With r2SCAN+rVV10, we obtain for the Zn_Cu defect in CuHfP₂ (P4/nmm, tetragonal) (1/8 substitution) a substitution energy of 0.9 eV.

Calculations on Sr₂CaLaTe₄ (P2/m, monoclinic) with PET-OMAD-S (machine-learned potential) yield an energy of formation of -1.6 eV/atom.

With r2SCAN, we obtain for Ra₂CuInO₄ (P4/mmm, tetragonal) a lattice constant a of 4.239 Å and a lattice constant c of 8.189 Å.

Calculations on the Pt_Rh defect in CaRh₂P₂ (I4/mmm, tetragonal) (1/10 substitution) with r2SCAN yield a substitution energy of 0.6 eV.